Calculated properties

Ca₂Pd₆Zn₉ (P6/mmm, hexagonal) / r2SCAN / electrons per atom (filled shells, Pd 4d) 9.6 / band centre from the Fermi level (filled shells, Pd 4d) -3.18 eV / electrons per atom (filled shells, Zn 3d) 10 / band centre from the Fermi level (filled shells, Zn 3d) -7.54 eV
Ca2Pt6BP (Pmmn) / r2SCAN / quadrupole coupling size (B) 0.491 MHz / highest NQR line (B) 0.252 MHz / field gradient Vzz (P) 3.40 ×10²¹ V/m² / field gradient's asymmetry (P) 0.05
CsLi₂BaBr₅ (P4/mmm, tetragonal) / r2SCAN / r2SCAN gap without the coupling 4.81 eV
CsMn₅Se₈ (C2/m, monoclinic) / r2SCAN / magnetisation 0.72 T / spin polarisation at Fermi level 100 %
K₃BaAc₂O₆ (C2/m, monoclinic) / r2SCAN / net magnetic moment 0.08 μB per atom
W₂Mo₃Si₃ (Ibam, orthorhombic) / r2SCAN / electrons per atom (filled shells, W 5d) 5.1 / band centre from the Fermi level (filled shells, W 5d) -3.31 eV / electrons per atom (filled shells, Mo 4d) 5.4 / band centre from the Fermi level (filled shells, Mo 4d) -3.22 eV / electrons per atom (filled shells, Si 3p) 2.8 / band centre from the Fermi level (filled shells, Si 3p) -4.78 eV
Sr₂CrZrO₆ (I4/m, tetragonal) / r²SCAN+U / mean Bader basin volume (Sr) 15.8 Å³ / mean Bader basin volume (Cr) 6.7 Å³ / mean Bader basin volume (Zr) 9.7 Å³ / mean Bader basin volume (O) 12.8 Å³
Ba₂Zn₃InAl₄ (P4̄m2, tetragonal) / r2SCAN / electrons per atom (filled shells, In 5p) 2.6 / band centre from the Fermi level (filled shells, In 5p) -2.99 eV / electrons per atom (filled shells, Al 3p) 2.8 / band centre from the Fermi level (filled shells, Al 3p) -2.30 eV
L10 CoPt (P4/mmm) / r2SCAN / electrons per atom (filled shells, Co 3d) 7.6 / band centre from the Fermi level (filled shells, Co 3d) -2.76 eV / electrons per atom (filled shells, Pt 5d) 9.0 / band centre from the Fermi level (filled shells, Pt 5d) -3.81 eV
Y4N2Te2Se (C2/m) / HSE06 / calculated band gap 1.08 eV
Mo2O3 (R-3c) / r²SCAN+U / distance to the next valence band of its spin 0.09 eV
Sr₂AuIn (P2₁/m, monoclinic) / r2SCAN / daylight through a 10 nm film 51 % / width of hyperbolic range 0.00 eV / mean interband ε2 from 800 to 2500 nm 33